Formula	Space group	Functional	Result
monoclinic NH₄SbO₂	P2₁/c, No. 14	r²SCAN+rVV10	m_e* (DOS) 1.4 m_e; effective density of states in the conduction band at 300 K 4.1e+19 cm⁻³; energy separation to the next conduction band 0.00 eV; hole effective mass 2.0 m_e; density of states effective mass of holes 3.1 m_e; N_v at 300 K 1.3e+20 cm⁻³
rhombohedral TlSn₂P₃O₁₂	R3̄c, No. 167	DFT-r2SCAN	m_e* (DOS) 0.55 m_e; effective density of states in the conduction band at 300 K 1e+19 cm⁻³; energy separation to the next conduction band 0.74 eV; hole effective mass 5.4 m_e; density of states effective mass of holes 3.9 m_e; N_v at 300 K 2e+20 cm⁻³
orthorhombic BiCdBa₂Sb	Cmc2₁, No. 36	r²SCAN+rVV10	m_e* (DOS) 0.16 m_e; effective density of states in the conduction band at 300 K 1.6e+18 cm⁻³; energy separation to the next conduction band 0.66 eV; hole effective mass 0.34 m_e; density of states effective mass of holes 0.40 m_e; N_v at 300 K 6.5e+18 cm⁻³
C18H34N4O10U	P-1	r²SCAN+rVV10	m_e* (DOS) 34 m_e; effective density of states in the conduction band at 300 K 4.9e+21 cm⁻³; energy separation to the next conduction band 0.01 eV; hole effective mass 5.8 m_e; density of states effective mass of holes 5.5 m_e; N_v at 300 K 3.3e+20 cm⁻³
orthorhombic FrMnCmSe₃	Cmcm, No. 63	r²SCAN+rVV10	m_e* (DOS) 3.8 m_e; effective density of states in the conduction band at 300 K 1.8e+20 cm⁻³; energy of the next same-spin conduction band above the lowest conduction band 0.04 eV; hole effective mass 3.5 m_e; density of states effective mass of holes 5.6 m_e; N_v at 300 K 3.4e+20 cm⁻³
ScInS2	R-3m	DFT-r2SCAN	m_e* (DOS) 1.9 m_e; effective density of states in the conduction band at 300 K 6.5e+19 cm⁻³; energy separation to the next conduction band 0.30 eV; hole effective mass 0.31 m_e; density of states effective mass of holes 0.41 m_e; N_v at 300 K 6.6e+18 cm⁻³
orthorhombic Sc₃RbO₅	Pnma, No. 62	DFT-r2SCAN	m_e* (DOS) 4.2 m_e; effective density of states in the conduction band at 300 K 2.2e+20 cm⁻³; energy separation to the next conduction band 0.00 eV; hole effective mass 4.5 m_e; density of states effective mass of holes 3.8 m_e; N_v at 300 K 1.9e+20 cm⁻³
Bi2Cu2O2SeS	P4mm	DFT-r2SCAN	m_e* (DOS) 0.54 m_e; effective density of states in the conduction band at 300 K 9.9e+18 cm⁻³; energy separation to the next conduction band 0.14 eV; hole effective mass 1.1 m_e; density of states effective mass of holes 4.1 m_e; N_v at 300 K 2.1e+20 cm⁻³
trigonal Tl₂S	P31m, No. 157	r²SCAN+rVV10	m_e* (DOS) 2.3 m_e; effective density of states in the conduction band at 300 K 8.5e+19 cm⁻³; energy separation to the next conduction band 0.44 eV; hole effective mass 0.66 m_e; density of states effective mass of holes 2.1 m_e; N_v at 300 K 7.5e+19 cm⁻³
triclinic C₁₄H₁₁NO	P1̄, No. 2	r²SCAN+rVV10	m_e* (DOS) 3.6 m_e; effective density of states in the conduction band at 300 K 1.7e+20 cm⁻³; energy separation to the next conduction band 0.14 eV; hole effective mass 5.2 m_e; density of states effective mass of holes 6.5 m_e; N_v at 300 K 4.1e+20 cm⁻³
SrPt4As6	C2/c	DFT-r2SCAN	m_e* (DOS) 0.55 m_e; effective density of states in the conduction band at 300 K 1e+19 cm⁻³; energy separation to the next conduction band 0.78 eV; hole effective mass 0.45 m_e; density of states effective mass of holes 0.93 m_e; N_v at 300 K 2.3e+19 cm⁻³
rhombohedral BaCoSe₂O₈	R3̄, No. 148	r²SCAN+U	m_e* (DOS) 0.36 m_e; effective density of states in the conduction band at 300 K 5.4e+18 cm⁻³; energy of the next same-spin conduction band above the lowest conduction band 0.50 eV; absolute energy difference between the majority- and minority-spin conduction band edges 0.06 eV; hole effective mass 5.9 m_e; density of states effective mass of holes 9.6 m_e
rhombohedral ZnCaPI	R3̄m, No. 166	r²SCAN+rVV10	m_e* (DOS) 0.54 m_e; effective density of states in the conduction band at 300 K 9.9e+18 cm⁻³; energy separation to the next conduction band 1.18 eV; hole effective mass 0.76 m_e; density of states effective mass of holes 1.7 m_e; N_v at 300 K 5.4e+19 cm⁻³
monoclinic Li₂C₂O₄	P2₁/c, No. 14	DFT-r2SCAN	m_e* (DOS) 7.3 m_e; effective density of states in the conduction band at 300 K 5e+20 cm⁻³; energy separation to the next conduction band 0.00 eV; hole effective mass 4.1 m_e; density of states effective mass of holes 17 m_e; N_v at 300 K 1.7e+21 cm⁻³
orthorhombic C₉H₁₁ClCuN₆	Pmn2₁, No. 31	r²SCAN+rVV10	m_e* (DOS) 20 m_e; effective density of states in the conduction band at 300 K 2.3e+21 cm⁻³; energy of the next same-spin conduction band above the lowest conduction band 0.00 eV; hole effective mass 5.4 m_e; density of states effective mass of holes 9.0 m_e; N_v at 300 K 6.8e+20 cm⁻³
tetragonal BaLi₂SiSe₄	I4̄2m, No. 121	r²SCAN+rVV10	m_e* (DOS) 0.40 m_e; effective density of states in the conduction band at 300 K 6.4e+18 cm⁻³; energy separation to the next conduction band 1.67 eV; hole effective mass 0.79 m_e; density of states effective mass of holes 0.76 m_e; N_v at 300 K 1.7e+19 cm⁻³
wurtz-stannite CdLi₂GeO₄	-	DFT-r2SCAN	m_e* (DOS) 0.37 m_e; effective density of states in the conduction band at 300 K 5.6e+18 cm⁻³; energy separation to the next conduction band 2.66 eV; hole effective mass 2.6 m_e; density of states effective mass of holes 6.6 m_e; N_v at 300 K 4.2e+20 cm⁻³
Tl2MnPdBr6	C2/m	r²SCAN+U+rVV10	m_e* (DOS) 4.6 m_e; effective density of states in the conduction band at 300 K 2.5e+20 cm⁻³; energy of the next same-spin conduction band above the lowest conduction band 0.04 eV; hole effective mass 5.5 m_e; density of states effective mass of holes 8.2 m_e; N_v at 300 K 5.9e+20 cm⁻³
monoclinic OsNaRbCl₆	C2, No. 5	r²SCAN+rVV10	m_e* (DOS) 17 m_e; effective density of states in the conduction band at 300 K 1.8e+21 cm⁻³; energy of the next same-spin conduction band above the lowest conduction band 0.00 eV; hole effective mass 9.1 m_e; density of states effective mass of holes 10 m_e; N_v at 300 K 8e+20 cm⁻³
cubic FeCoLa₂O₆	Fm3̄m, No. 225	r²SCAN+U	m_e* (DOS) 4.1 m_e; effective density of states in the conduction band at 300 K 2.1e+20 cm⁻³; energy of the next same-spin conduction band above the lowest conduction band 0.05 eV; hole effective mass 6.6 m_e; density of states effective mass of holes 19 m_e; N_v at 300 K 2.1e+21 cm⁻³
orthorhombic HNO₃XeF₂	Pnma, No. 62	r²SCAN+rVV10	m_e* (DOS) 5.8 m_e; effective density of states in the conduction band at 300 K 3.5e+20 cm⁻³; energy separation to the next conduction band 0.00 eV; hole effective mass 12 m_e; density of states effective mass of holes 18 m_e; N_v at 300 K 2e+21 cm⁻³
triclinic C₁₂H₉Br₂NO₂S	P1̄, No. 2	r²SCAN+rVV10	m_e* (DOS) 8.3 m_e; effective density of states in the conduction band at 300 K 6e+20 cm⁻³; energy separation to the next conduction band 0.16 eV; hole effective mass 11 m_e; density of states effective mass of holes 8.1 m_e; N_v at 300 K 5.8e+20 cm⁻³
Mg2HfTiN4	P2/m	DFT-r2SCAN	m_e* (DOS) 0.69 m_e; effective density of states in the conduction band at 300 K 1.4e+19 cm⁻³; energy separation to the next conduction band 0.06 eV; hole effective mass 0.58 m_e; density of states effective mass of holes 0.88 m_e; N_v at 300 K 2.1e+19 cm⁻³
rhombohedral Mg₃CaBr₈	R3̄m, No. 166	r²SCAN+rVV10	m_e* (DOS) 0.32 m_e; effective density of states in the conduction band at 300 K 4.6e+18 cm⁻³; energy separation to the next conduction band 0.37 eV; hole effective mass 1.4 m_e; density of states effective mass of holes 2.3 m_e; N_v at 300 K 8.7e+19 cm⁻³